We ran MACE-MPA-0 (machine-learned potential) on Ta₂Nb₄MoC₇ in R3̄m, no. 166 and found that its E_form is -0.47 eV/atom.
When Ca₂MoO₅ in C2, no. 5 is calculated with DFT-HSE06, the E_form is -2.61 eV/atom.
When Cu₇Zn₂ in P6̄2m, no. 189 is calculated with DFT (LDA) (remark: doubtful: it includes the strain energy of another functional's geometry), the E_form is -0.01 eV/atom.
When TiTaWRu in P4mm, no. 99 is calculated with DFT-r2SCAN, the E_form is -0.38 eV/atom.
We ran MACE-MPA-0 (machine-learned potential) on Ti₅NiGa₄ in P4/mmm, no. 123 and found that its E_form is -0.45 eV/atom.
We ran PET-OMAD-S+D3(BJ) (machine-learned potential) on MgAsSe3 in R-3 and found that its E_form is -0.45 eV/atom.
When a sheet of PtV2Se6 in C2/m (1 layer) is calculated with rVV10, the E_form is -0.40 eV/atom.
When MgCd₅Y₈Ag₂ in I4/mmm, no. 139 is calculated with DFT-r2SCAN, the E_form is -0.37 eV/atom.
When Ca₂O₂Cl₃ in C2/m, no. 12 is calculated with TM (remark: doubtful: it includes the strain energy of another functional's geometry), the E_form is -1.99 eV/atom.
We ran DFT-HSE06 on MgPd₇Sb₂As₂ in C2/m, no. 12 (remark: doubtful: it includes the strain energy of another functional's geometry) and found that its E_form is -0.53 eV/atom.
When Li₄Ba₂As₃P in Amm2, no. 38 is calculated with DFT-HSE06, the E_form is -0.98 eV/atom.
We ran r²SCAN+SOC on Sc2Pt5Zn in Pbam (remark: doubtful: it includes the strain energy of another functional's geometry) and found that its E_form is -1.10 eV/atom.
We ran r²SCAN+SOC on Pt₈Al in I4/mmm, no. 139 (remark: doubtful: it includes the strain energy of another functional's geometry) and found that its E_form is -0.31 eV/atom.
We ran MS-PBEl on RuFeAl2 in Fm-3m (remark: doubtful: it includes the strain energy of another functional's geometry) and found that its E_form is -0.49 eV/atom.
When Li₂Cu₂TiS₄ in I4̄2m, no. 121 is calculated with MACE-MPA-0 (machine-learned potential), the E_form is -1.01 eV/atom.
When Pt7Ag2 in P-31m is calculated with SCAN+rVV10 (remark: doubtful: it includes the strain energy of another functional's geometry), the E_form is 0.02 eV/atom.
We ran MACE-MPA-0 (machine-learned potential) on Lu₆Zn₅Si in Cmmm, no. 65 and found that its E_form is -0.40 eV/atom.
When Ba2In3GaO8 in R-3m is calculated with r²SCAN+D4 (remark: doubtful: it includes the strain energy of another functional's geometry), the E_form is -2.18 eV/atom.
We ran DFT-r2SCAN on LaAuAlGa5 in P4mm and found that its E_form is -0.45 eV/atom.
We ran SevenNet-0 (machine-learned potential) on CaTl₂Br₄ in C2/m, no. 12 and found that its E_form is -1.49 eV/atom.
We ran DFT-r2SCAN on ScAg₈Zn₂ in C2/m, no. 12 and found that its E_form is -0.08 eV/atom.
When Y₄Rh₂Au in R3̄m, no. 166 is calculated with optB88-vdW (remark: doubtful: it includes the strain energy of another functional's geometry), the E_form is -0.80 eV/atom.
When La₂SbO₂ in I4/mmm, no. 139 is calculated with OFR2 (remark: doubtful: it includes the strain energy of another functional's geometry), the E_form is -2.84 eV/atom.
When Cd₂ZnSeTe₂ in Cmc2₁, no. 36 is calculated with PET-OMAD-S (machine-learned potential), the E_form is -0.45 eV/atom.
When ordered Hf₀.₂₅Zr₀.₇₅O₂ in P422, no. 89 is calculated with DFT-HSE06, the E_form is -3.56 eV/atom.
We ran r²SCAN+rVV10 on Fe₅Co₂Pt₂Ni in P4mm, no. 99 (remark: doubtful: it includes the strain energy of another functional's geometry) and found that its E_form is -0.20 eV/atom.
When Hf₁₀Zn₄AlGa in Cmmm, no. 65 is calculated with OFR2 (remark: doubtful: it includes the strain energy of another functional's geometry), the E_form is -0.21 eV/atom.
When a 2D sheet of ordered Sn₀.₅Ge₀.₅Se₂ in C2/c, no. 15 (layer count 1) is calculated with DFT (LDA) (remark: doubtful: it includes the strain energy of another functional's geometry), the E_form is -0.18 eV/atom.
When Lu8CNO6 in Fm-3m is calculated with SOGGA (remark: doubtful: it includes the strain energy of another functional's geometry), the E_form is -2.48 eV/atom.
We ran DFT-PBEsol on La₂PdNiCu in P2₁/m, no. 11 and found that its E_form is -0.41 eV/atom.
We ran LAK on MnFePd4Al8 in P2/m (remark: doubtful: it includes the strain energy of another functional's geometry) and found that its E_form is -0.49 eV/atom.
When TiNb₂Ge in Cmcm, no. 63 is calculated with DFT-r2SCAN, the E_form is -0.30 eV/atom.